{"compound": "Mg3CuO4", "space_group": "Pm-3m", "system": "on the lattice of Mg3CdO4", "method": "MACE-MPA-0 (machine-learned potential)", "speed of sound (longitudinal, polycrystalline) [km s⁻¹]": 6.473, "transverse sound velocity v_t of the polycrystalline aggregate [km s⁻¹]": 3.812, "Debye temperature from elastic wave velocities [K]": 566.3}
{"compound": "gallium bismuthide", "space_group": "F4̄3m", "system": "at the lattice parameters of GaSb", "method": "DFT-PBE", "speed of sound (longitudinal, polycrystalline) [km s⁻¹]": 3.406, "transverse sound velocity v_t of the polycrystalline aggregate [km s⁻¹]": 1.710, "Debye temperature from elastic wave velocities [K]": 183.0}
{"compound": "δ-tantalum nitride", "space_group": "Fm3̄m", "method": "PET-MAD-S 1.6 (machine-learned potential)", "speed of sound (longitudinal, polycrystalline) [km s⁻¹]": 4.923, "transverse sound velocity v_t of the polycrystalline aggregate [km s⁻¹]": 1.967, "Debye temperature from elastic wave velocities [K]": 301.9}
{"compound": "cubic cadmium telluride", "method": "PET-OMat-S (machine-learned potential)", "speed of sound (longitudinal, polycrystalline) [km s⁻¹]": 3.055, "transverse sound velocity v_t of the polycrystalline aggregate [km s⁻¹]": 1.521, "Debye temperature from elastic wave velocities [K]": 153.4, "experimental value": "longitudinal speed of sound = 3.4 km/s (zincblende, 300 K), transverse speed of sound = 1.7 km/s (zincblende, 300 K), Debye temperature = 162 K"}